First-principles data

[rev-vdW-DF2] Ta2TiW3Mo10 in Pmmm (remark: doubtful: it includes the strain energy of another functional's geometry): energy of mixing from TaW2Mo5 and TaTi2Mo5 in the P42/mmc structure = -26.15 meV/atom